Simulation summary

formula  space group  case  theory  remark  result
ordered CdS0.4Se0.4Te0.2  No. 44  -  PBEsol  doubtful: the gap is so narrow that the bands may be inverted  hole mass (harmonic mean over directions) 0.445 m_e
bismuth telluride Bi2Te3  No. 166  free-standing 2D crystal, 1 monolayer  LDA  -  hole mass (harmonic mean over directions) 0.510 m_e
InBr  Cmcm  sheet, 1 layer  rev-vdW-DF2  -  hole mass (harmonic mean over directions) 0.617 m_e
ordered InSe0.75S0.25  No. 8  free-standing 2D crystal, 2-layer  r2SCAN+D3(BJ)  -  hole mass (harmonic mean over directions) 3.271 m_e
ordered Ge0.5Si0.5P  No. 8  -  LDA  doubtful: the gap is so narrow that the bands may be inverted  hole mass (harmonic mean over directions) 0.304 m_e
ordered Sn0.5Ge0.5SSe  No. 6  -  PBE+D3(BJ)  doubtful: the gap is so narrow that the bands may be inverted  hole mass (harmonic mean over directions) 0.580 m_e
Hf3ZrPt4Ge4  P-43m  -  PBEsol  -  hole mass (harmonic mean over directions) 0.353 m_e; shear modulus (Hill average) 65.75 GPa; Young's modulus (Hill average) 173.9 GPa; highest zone-centre vibration of the computed cell 237.6 cm⁻¹; energy of mixing from ZrPtGe and HfPtGe in the F-43m structure -0.273 meV/atom; Poisson's ratio (Hill average) 0.323
SnGeSSe  Pmc21  sheet, 1 layer  PBE  -  hole mass (harmonic mean over directions) 0.348 m_e
Na2InAgH4O4  No. 121  -  PBE+D3(BJ)  -  hole mass (harmonic mean over directions) 0.249 m_e
ordered Cd0.5Zn0.5Te  No. 115  -  RPBE  -  hole mass (harmonic mean over directions) 0.166 m_e
ordered TlGaSe0.5Te0.5S  No. 28  -  r²SCAN  -  hole mass (harmonic mean over directions) 0.494 m_e
ordered YSc1.5In1.5N4  No. 35  -  LDA  doubtful  hole mass (harmonic mean over directions) 0.484 m_e
ordered In0.5Ga0.5Se0.5Te0.5  No. 8  free-standing 2D crystal, 2-layer  GLLB-SC  -  hole mass (harmonic mean over directions) 1.699 m_e
ordered BiSbSe0.5Te2.5  No. 6  -  PBE+D3(BJ)  doubtful: the gap is so narrow that the bands may be inverted  hole mass (harmonic mean over directions) 0.066 m_e
indium scandium aluminum nitride In2Sc4AlN7  No. 44  -  PBE  -  hole mass (harmonic mean over directions) 0.642 m_e
ordered Mg0.5Zn0.5Al2O4  No. 216  -  PBE+D3(BJ)  doubtful  hole mass (harmonic mean over directions) 1.081 m_e